| Crystal | Case | Method | Remark | Result |
|---|---|---|---|---|
| wurtzite AlN doped with In (25% of all cation sites), with the dopants filling adjacent c-planes in sequence | Al36In12N48 cell at zero stress, uniform ferroelectric switching through the h-BN-like structure | r2SCAN meta-GGA | not checked against measurements | switching barrier 393.2 meV per formula unit; energy of the reversed state relative to the start, with the dopants left in place 0.3 meV per formula unit; spontaneous polarization (half the charge switched along c) 132.5 μC/cm² |
| wurtzite GaN | (0001) film at -1% biaxial strain, lowest unconstrained path found for polarization reversal in 48 formula units | r²SCAN+rVV10 | not checked against measurements | switching barrier 134.7 meV per formula unit |
| wurtzite-type AlN with magnesium substituted on 4.17% and hafnium on 4.17% of the cation sites | unstressed, one Al44Mg2Hf2N48 SQS, +P to −P along the lowest unconstrained path located, 48 f.u. switched | r2SCAN meta-GGA | not checked against measurements | switching barrier 83.4 meV per formula unit |
| polar orthorhombic HfO2 (space group 29) with cation-site Ca at 3.12% and compensating O vacancies on 1.56% of the O sublattice | film orientation (111), biaxial strain +2%, one Hf31CaO63 SQS, switching path: uniform, via Pbcm, oxygen through the cation planes | r2SCAN meta-GGA | not checked against measurements | switching barrier 179.6 meV per formula unit; energy of the reversed state relative to the start, with the dopants left in place -2.0 meV per formula unit; spontaneous polarization (half the charge switched along c) 71.6 μC/cm² |
| Pca2₁ Hf0.5Zr0.5O2 with In on 3.12% and Ta on 3.12% of the cation sites | zero pressure, single Hf15Zr15InTaO64 SQS realization, uniform (no nucleation or domain walls) switching through the tetragonal phase | DFT-LDA | not checked against measurements | switching barrier 56.1 meV per formula unit; energy of the reversed state relative to the start, with the dopants left in place -0.2 meV per formula unit; spontaneous polarization (half the charge switched along c) 56.5 μC/cm² |
| wurtzite AlN alloyed with B at 16.7% of the cation sites | (0001) film under 0% biaxial strain, one quasirandom Al40B8N48 supercell, lowest of the unconstrained polarization-reversal paths found, 48 f.u. reversed | HSE06 on r²SCAN+rVV10 geometries | not checked against measurements | switching barrier 77.9 meV per formula unit |
| wurtzite AlN alloyed with La at 8.33% of the cation sites | -1% biaxially strained (0001) film, disorder represented by a single Al44La4N48 SQS, concerted polarization flip through the flat-layered hexagonal structure | DFT-LDA | not checked against measurements | switching barrier 488.3 meV per formula unit; energy of the reversed state relative to the start, with the dopants left in place 0.8 meV per formula unit; spontaneous polarization (half the charge switched along c) 133.3 μC/cm² |
| anion-doped polar o-HfO2 with 6.25% of the anion sites occupied by N and 3.12% of the O sites vacant as charge compensation | Hf32O58N4 cell at zero stress, most favorable ferroelectric switching path found without constraints in 32 formula units | DFT (PBEsol) | not checked against measurements | switching barrier 29.1 meV per formula unit |